Calculated properties

wurtzite aluminium nitride, Si–vacancy defect pair (Si_{Al}–V_{Al}), charge -1, spin 1/2, about C1 symmetry, nucleus: Al with 4 N at 1.87 to 1.90 Å, 1.87 Å from the atom with the most spin, the lower in isotropic coupling's size of 2 such; hybrid DFT (HSE06); ²⁷Al quadrupolar coupling constant: 3.70 MHz; electric field gradient asymmetry parameter: 0.60; atomic spin population (Voronoi partitioning): 0.002 electrons; net s-electron spin within the atom's projector augmented-wave sphere: -0.003 electrons; local p-channel spin population (PAW-sphere projection): -0.005 electrons; d-orbital spin population in the atom's PAW sphere: 0.005 electrons
theta-aluminium oxide (C2/m, no. 12), F–vacancy defect pair (F_{O}–V_{O}), charge 0, spin 1/2, on the O site with 3 Al at a mean 1.83 Å and the O site with 3 Al at a mean 1.79 Å, about C1 symmetry, nucleus: Al with 5 O at 1.88 to 2.04 Å, 2.84 Å from the atom with the most spin; PBEsol on HSE06 geometries; ²⁷Al quadrupolar coupling constant: -4.03 MHz; atomic spin population (Voronoi partitioning): 0.221 electrons